DFT results

the 1st TS for Sn-O cleavage with HF2⁻(aq) as the etching species and the Sn(OH)-OSnOH cluster standing in for SnO (3 further explicit waters, etchant at 1 mol/L, a path on which the metal first binds the new group; at this point: Sn-F forms and H transfer) was studied in B3LYP-D4/C-PCM, where its Sn–O_LG distance (LG: leaving group) equals 2.179 Å, its magnitude of the imaginary wavenumber equals 726 1/cm, its Sn···F distance for the bond being formed equals 2.317 Å and its attack angle relative to the bond to the leaving group equals 83 deg.
the first transition state for Sn–O bond cleavage in Sn(OH)2F-OSn(OH)3 (SnO2 cluster model) by H3PO4 in water (3 further explicit waters, etchant at 1 mol/L, a path on which the metal first binds the new group; at this point: Sn-O forms and H transfer) was studied in B3LYP-D4/C-PCM, where its Sn–O_LG distance (LG: leaving group) equals 2.122 Å, its magnitude of the imaginary wavenumber equals 70 1/cm, its Sn···O distance for the bond being formed equals 3.026 Å and its attack angle relative to the bond to the leaving group equals 76 deg.